First-principles data

## an isolated pair of neutral F and V atoms, lowest electronic state found, spin-unrestricted
scalar-relativistic PBE0 results
remark: unlike r2SCAN's
net unpaired electron count at an internuclear distance of 0.5 Å: 2
net unpaired electron count at an internuclear distance of 1.3 Å: 2

## isolated neutral In–Bi diatomic system, lowest electronic state found, spin-unrestricted
scalar-relativistic Hartree-Fock results
remark: unlike r2SCAN's
net unpaired electron count at an internuclear distance of 0.45 Å: 2
net unpaired electron count at an internuclear distance of 0.5 Å: 2
net unpaired electron count at an internuclear distance of 0.6 Å: 6
net unpaired electron count at an internuclear distance of 2 Å: 2

## isolated neutral B–Re diatomic system, lowest electronic state found, spin-unrestricted
scalar-relativistic r2SCAN results
net unpaired electron count at an internuclear distance of 0.2 Å: 0.00
net unpaired electron count at an internuclear distance of 0.25 Å: 0.00
net unpaired electron count at an internuclear distance of 0.3 Å: 0.00
net unpaired electron count at an internuclear distance of 0.35 Å: 0.00
net unpaired electron count at an internuclear distance of 0.4 Å: 0.00
net unpaired electron count at an internuclear distance of 0.45 Å: 0.00

## isolated neutral Li–Nb diatomic system, lowest electronic state found, spin-unrestricted
scalar-relativistic ωB97M-V results
remark: unlike r2SCAN's
net unpaired electron count at an internuclear distance of 2 Å: 4
net unpaired electron count at an internuclear distance of 2.2 Å: 4